First-principles data

formula  system  functional  aluminum–bromine distance for the bond that the reaction forms [Å]  Mayer bond order (MBO) of the Al–Br bond created during the reaction
an intermediate of the gas-phase ligand exchange MoBr4 + AlI3 → MoBr3I + AlBrI2  triplet, with both the old and the new bonds  ωB97X-D3(BJ)  2.34  0.80
gas-phase intermediate of the ligand exchange NbBr5 + Al(N(CH3)2)3 → Nb(N(CH3)2)Br4 + Al(N(CH3)2)2Br  singlet, with both the old and the new bonds  ωB97X-D3(BJ)  2.42  0.59
post-reaction complex of the ligand exchange SiBr4 + AlI3 → SiBr3I + AlBrI2 in the gas phase  singlet  ωB97X-D3(BJ)  2.25  1.17